Within RPBE//rev-vdW-DF2, the reaction Cu(hfac)(cod)* → Cu(cyclo[CH2CH2CHCHCH2CHCHCH])(hfac)* + H* on Al/Cu-terminated θ-CuAl2(101) (cod: 1,5-cyclooctadiene, hfac: hexafluoroacetylacetonate) (remark: it probably has a faster way to split; further bonds break past the saddle) is found to have an activation barrier from the adsorbed reactant of 1.47 eV and an energy of the transition state relative to the gas-phase reactant of 1.22 eV.